First-principles data

compound	space group	theory	result
Al1 In3 P2 Sb2	Pm	DFT-PBEsol	density of states within about 0.4 eV of the Fermi level 0.030 states/eV per atom; shear modulus (Hill average) 27.46 GPa; Young's modulus (Hill average) 70.73 GPa; Poisson's ratio (Hill average) 0.288; Vickers hardness (empirical estimate) 4.146 GPa; longitudinal speed of sound in a polycrystal 4.291 km/s
Ge1 Ni3 Zn3	R-3m	PET-OMat-S (machine-learned potential)	volume 13 Å³/atom